Simulation summary

Bi$_{6}$O$_{12}$Te [#148], N substitutional on O, site 18f at 0.04 0.17 0.88; HSE06 hybrid DFT; transition level above valence band (+1/0): 0.60 eV; transition level below conduction band (+1/0): 2.93 eV; transition level above valence band (0/-1): 1.17 eV; transition level below conduction band (0/-1): 2.35 eV
rutile tin(IV) oxide [#136], Ta substitutional on Sn complexed with a N substitutional on O; r2SCAN meta-GGA (remark: N_O–Ta_Sn(+6) may not be converged; the host may rearrange around N_O–Ta_Sn(+6)); transition level above valence band (+6/+1): -0.36 eV